Simulation summary

| formula | space group | system | functional | remark | result |
|---|---|---|---|---|---|
| AlMeCl2 adsorbed on α-cristobalite SiO2(101) with 4.9 single silanols per nm² | - | coverage 0.61 per nm², intact | r2SCAN+rVV10 | this method missed its lab check; counts from the monomer, though the vapour can be largely dimers | energy of adsorption, negative when adsorption is favorable -1.62 eV |
| indium zinc oxide (amorphous, 5 In per 1 Zn) | - | In atom (bonded to 5 O; 3.12 Å from the defect) at interstitial H (charge -1; as H on metal; nearest metals In at 2.0 Å, In at 2.0 Å, In at 2.7 Å, In at 3.1 Å and In at 3.2 Å) | LAK on r2SCAN geometries | such values missed their lab check, which had only other elements; a learned potential made the glass; usually not the lowest form at this charge; includes a lasting rearrangement of the glass | ¹¹⁵In NQCC (C_Q) 170 MHz |
| zinc-blende GaP | F-43m | Sn on P's site, charge -1, no free-carrier scattering, 1e20 defects/cm³ | PBEsol (partly with r2SCAN force constants) + T-matrix and Boltzmann transport | the same calculation in r2SCAN missed its lab check on dopants that give free carriers; the defect's scattering is probably a little low | ⟨τ$_{ph}$-def⁻¹⟩ at 0.5 THz 0.025 ns⁻¹; ⟨τ$_{ph}$-def⁻¹⟩ at 1 THz 0.60 ns⁻¹; ⟨τ$_{ph}$-def⁻¹⟩ at 1.5 THz 9.2 ns⁻¹; ⟨τ$_{ph}$-def⁻¹⟩ at 2 THz 150 ns⁻¹; ⟨τ$_{ph}$-def⁻¹⟩ at 3 THz 63 ns⁻¹ |
| amorphous HfF$_{4}$ (a-HfF$_{4}$) | - | reaction Hf(hfac)2* + F* + Hhfac(g) → Hf(hfac)3* + HF(g) at a top Hf atom (originally bonded to 6 F), 1.39 nm² cell | RPBE//r2SCAN+rVV10 | not checked against measurements; a state may be metastable; crowded by its periodic images; includes a rearrangement of the surface; one site of one small amorphous model | reaction energy of the ligand's uptake 1.92 eV |
| NbRh intermetallic | Pmma, No. 51 | (110) top surface, current along [001], single crystal with fully diffuse surfaces | PBEsol + a Boltzmann size-effect model | not checked against measurements; its bulk resistivity comes from a calculation that missed its lab check; the lattice has imaginary phonons at 295 K in one or more functionals | thin-film resistivity at 295 K and 5 nm thickness 30.7 μΩ cm; thin-film resistivity at 295 K and 10 nm thickness 28.0 μΩ cm; thin-film resistivity at 295 K and 20 nm thickness 26.7 μΩ cm |
| bare AlN(10-10) | - | Cl atom (bonded to Al of the surface) of reacted BCl3 (split into BCl2 (on Al and N) and Cl (on Al)), coverage 1.08 per nm² | r2SCAN on r2SCAN+rVV10 geometries | other products may be lower | Bader charge on Cl in the ground state -0.84 e; q$_{Bader}$(Cl) with the core hole (hole charge included) -0.01 e; Bader electrons gained by the adsorbate upon core-hole creation (overestimates the charge transfer) 0.15 |
| the gas-phase ion-pair formation e⁻ + MoO2(OMe)2 → MoO2(OMe)⁻ + OCH3⁺ (rearranged) + e⁻ | - | - | ωB97M-V//ωB97X-D3(BJ) | not checked against measurements | thermochemical threshold E$_{th}$(0 K) 9.29 eV |
| gas-phase dissociation CH2FCHF⁺ → CHF=CHF + H⁺ | - | parent molecule: 1,2-difluoroethyl radical | ωB97M-V//ωB97X-D3(BJ) | not checked against measurements | E$_{diss}$ at 0 K 6.67 eV |
| an isolated pair of neutral Se and Ta atoms | - | lowest electronic state found, head-on collision, by centre-of-mass energy | scalar-relativistic MP2 | not checked against measurements; lacks spin-orbit coupling, which matters here | distance of closest approach at 1 eV 1.742 Å; distance of closest approach at 3 eV 1.694 Å; distance of closest approach at 10 eV 1.580 Å; distance of closest approach at 30 eV 1.401 Å; distance of closest approach at 100 eV 1.143 Å; distance of closest approach at 300 eV 0.903 Å |
| freestanding Hf$_{0.5}$Zr$_{0.5}$O$_{2}$ membrane with (001) faces and 4 cation layers, derived from the polar oIII polymorph (Pca2_1) | - | polar axis c, Hf and Zr in alternate planes, in-plane lattice relaxed, with areas as cut, bare, faces named by its polarization as cut | r2SCAN+rVV10 | not checked against measurements; the film left that phase as it relaxed, and what it became depends on the search | avg. O bond length (O CN = 2, positive polar face) 1.97 Å; mean Bader partial charge on oxygen atoms bridging 2 cations at the face toward which the polarization points -1.24 e; avg. O bond length (O CN = 4, positive polar face) 2.22 Å; mean Bader partial charge on oxygen atoms bridging 4 cations at the face toward which the polarization points -1.37 e |
| pristine p(2×2)-reconstructed Si(100) with buckled dimers | - | Cl atom (bonded to Si of the surface) of reacted SiCl4 (split into Cl3Si (on Si) and Cl (on Si)), coverage 0.85 per nm² | PBEsol ΔSCF on r2SCAN+rVV10 geometries | its lab check passed, but had no case like this; other products may be lower | chlorine 2p3/2 ionisation energy referred to the adsorbate-free surface's vacuum level after calibration against a single measured line 203.93 eV |
| perovskite CaTiO3 with 5 Hf for Ti in 8 formula units | - | one quasi-random cell, stress-free, space group P1 | r2SCAN+rVV10 | not checked against measurements | calculated VBM–CBM gap 3.35 eV |
| CoSi$_{2}$ (cobalt silicide) | Fm-3m, No. 225 | silicon interstitial | PBEsol + transition-state theory with r2SCAN vibrations | the same calculation in r2SCAN missed its lab check on diffusion in compounds; its lowest form is Si on Co's site plus Co interstitial; the vibrations may not be converged with the k-points | log10(D$_{defect}$ / cm² s⁻¹) at 300 °C -23.9 |
| a-Si$_{3}$N$_{4}$ with 4.3 NH$_{2}$ sites/nm² and 4.3 NH sites/nm² | - | band of the antisymmetric Si-N stretch of NH bonded to two Si (one mode per cell), 1.2 nm² cell | PBEsol | not checked against measurements; one small patch, and a learned potential made the glass; rough, from few k-points | in-plane IR intensity per cell (x + y) 300 km/mol |
| gas-phase dissociative ionization e⁻ + WF5(SMe) → WF4(SMe) + F⁺ + 2 e⁻ | - | - | ωB97M-V//ωB97X-D3(BJ) | not checked against measurements | thermochemical threshold E$_{th}$(0 K) 21.46 eV |
| F on O's site in amorphous InGaZnO4 (cooled at 270 K/ps) | - | charge -1, as a fluoride ion, with two electrons trapped near it, with F bonded to Zn at 1.98 Å, In at 2.17 Å | r²SCAN | a learned potential made the glass; in a larger cell the conduction band may take its electrons | highest harmonic frequency from a partial Hessian of the defect atoms only 340 cm⁻¹; Bader charge on that F atom -0.79 e |
| the gas-phase reaction TaCl5(SMe2) → TaCl5 + Me2S | - | - | a collision-limit estimate on PBE0-D3(BJ) | not checked against measurements | log₁₀ of the upper-bound high-pressure-limit rate coefficient in s⁻¹ at 200 °C 8.2; log₁₀ of the upper-bound high-pressure-limit rate coefficient in s⁻¹ at 300 °C 9.9; log₁₀ of the upper-bound high-pressure-limit rate coefficient in s⁻¹ at 400 °C 11.1 |
| R3m phase of InGaZnO$_{4}$ with zirconium impurities occupying 4% of the gallium lattice sites (4.9×10²⁰ per cm³) | - | crystal with Ga and Zn in separate layers, periodic array of neutral dopants, at the undoped r2SCAN lattice, no spin-orbit coupling | LAK on r2SCAN geometries | the same calculation in HSE06 missed its lab check | calculated dopant-induced band-gap change ΔE$_{g}$ between host-derived band edges 0.042 eV |
| indium gallium oxide (amorphous, 1 In per 1 Ga) | - | Ga atom (bonded to 6 O at 1.91 to 2.12 Å), defect-free, quenched sample 2 | LAK on r2SCAN geometries | such values missed their lab check; a learned potential made the glass | ⁷¹Ga quadrupolar coupling constant C_Q 7.6 MHz |
| gaseous InMe(NMe2)2⁺ | - | doublet, cation of: bis(dimethylamido)(methyl)indium | ωB97X-D3(BJ) | - | lowest Hirshfeld group spin population among the N(CH3)2 ligands 0.02; maximum Hirshfeld spin population (α − β) of one N(CH₃)₂ fragment 0.97 |
| a-InGaZnO (In:Ga:Zn = 1:3:2) | - | Zn atom (bonded to 4 O; to 5 O without the defect; 3.65 Å from the defect) at an O vacancy (charge 0; the missing O was bonded to 2 Ga and 1 Zn; nearest metals Ga at 1.5 Å, Ga at 1.8 Å, Zn at 2.7 Å, Ga at 3.4 Å and Zn at 3.5 Å) | HSE06 on r2SCAN geometries | such values missed their lab check; a learned potential made the glass | nuclear quadrupole coupling constant C_Q of ⁶⁷Zn 14.4 MHz |
| molybdenum interstitial in amorphous HfSiO$_{4}$ | - | charge +1, Fermi level at mid-gap, mean over cells' lowest sites | r2SCAN+rVV10 on r2SCAN geometries | not checked against measurements; a learned potential made the glass | insertion energy relative to bulk Mo 2.35 eV; E$_{sol}$ (ref. free Mo atom) -3.64 eV |
| gas-phase reaction Ca(iPr-amd)2 + H2O → Ca(OH)(iPr-amd) + HiPr-amd | - | iPr-amd: N,N'-diisopropylacetamidinato | PBE0-D3(BJ) | not checked against measurements; the saddle lies below the separated products; the reactants first form a complex; the barrier from the reactants' complex may be much higher | enthalpy of activation at 298 K (one step, relative to separated reactants) -74.4 kJ/mol; entropy of the transition state relative to the separated reactants at 298 K and 1 bar, single step -174 J/(mol K) |
| reaction As(NCO)$_{3}$(g) + e⁻ → As(NCO)$_{2}$⁺(g) + NCO(g) + 2e⁻ | - | - | B2GP-PLYP-D3(BJ)//ωB97X-D3(BJ) | not checked against measurements | thermochemical threshold E$_{th}$(0 K) 11.42 eV |